1. intermetallic CoPd₂ (space group C2/m, monoclinic), (100)-oriented surface, 9.7 Å film: r2SCAN mean nearest-neighbour (NN) spacing 2.522 angstrom, film thickness measured between the outermost atomic centers 9.062 angstrom, shortest interatomic contact 2.472 angstrom
2. Sc2N (space group P63mc), (11-20) surface, 8.0 Å film: r2SCAN mean nearest-neighbour (NN) spacing 2.113 angstrom, film thickness measured between the outermost atomic centers 6.515 angstrom, shortest interatomic contact 2.017 angstrom